Simulation summary

the gas-phase ligand exchange Mo(N(CH3)2)4 + SiH2Cl2 → Mo(N(CH3)2)3Cl + SiH2ClN(CH3)2 by r2SCAN-D4//ωB97X-D3(BJ) (remark: not checked against measurements) -> H(TS) − H(separated reactants) at 298 K on the singlet (S = 0) surface 26.9 kJ/mol
the gas-phase reaction Ir(EtCp)(cod) + HF → IrF(cod) + EtCpH, cod: 1,5-cyclooctadiene by ωB97M-V//PBE0-D3(BJ) (remark: not checked against measurements; the saddle lies below the separated products; the barrier from the reactants' complex may be much higher) -> ΔH‡ (298 K), one step, relative to separated reactants 107.4 kJ/mol, one-step Gibbs free energy barrier at 298 K and 1 bar relative to the separated reactants 150 kJ/mol, one-step Gibbs free energy barrier at 500 K and 1 bar relative to the separated reactants 180 kJ/mol, one-step Gibbs free energy barrier at 700 K and 1 bar relative to the separated reactants 210 kJ/mol
gas-phase reaction Al(iPr-amd)I2 → Al(CH3)I2 + CH3CH(CH3)NCNCH(CH3)CH3, iPr-amd: N,N'-diisopropylacetamidinate by CCSD(T)//PBE0-D3(BJ) (remark: the same calculation in ωB97M-V missed its lab check on main-group barriers; the saddle lies below the separated products; a bond opens before this saddle, over an unknown barrier) -> enthalpy of activation at 298 K for a single step 257.2 kJ/mol
gas-phase reaction Ga(NMe2)3 → GaH(NMe2)2 + MeN=CH2 by CCSD(T)//PBE0-D3(BJ) (remark: not checked against measurements) -> ΔH‡ (298 K), one step 190.1 kJ/mol